[vdW-DF3-opt2] Ni2GaS3 in No. 9, (010) face, 16.2 Å film: computed band gap E_g = 0.00 eV
[HSE06] Pd5Ni7 in No. 65: computed band gap E_g = 0.00 eV
[HSE06] PdNi4Cu4 in No. 139, (001) face, 5.3 Å film: computed band gap E_g = 0.00 eV
[r2SCAN] LiMnIrO6 in P312, (11-20) surface, 10.0 Å film (remark: doubtful: the gap is so narrow that the bands may be crossed or inverted): computed band gap E_g = 0.12 eV
[r2SCAN+rVV10] ZrCoNiZn in No. 216, (110) face, 6.3 Å film: computed band gap E_g = 0.00 eV
[SG4] Ca2Ir2GaAl in C2/c, (001) surface, 4.2 Å film: computed band gap E_g = 0.00 eV
[PBEsol] YCuS2 in No. 62, (100) face, 6.6 Å film: computed band gap E_g = 1.94 eV
[HSE06] YAgAl4Ge2 in No. 166, (10-10) face, 3.6 Å film: computed band gap E_g = 0.00 eV
[PBEsol] Zr2VCN2 in No. 44, (010) face, 4.5 Å film: computed band gap E_g = 0.00 eV
[HISS] Mn2Ga3 in No. 83: computed band gap E_g = 0.00 eV
[SOGGA] AgAl in No. 123: computed band gap E_g = 0.00 eV
[r2SCAN] Zr4CoPd in No. 124, (101) face, 8.3 Å film: computed band gap E_g = 0.00 eV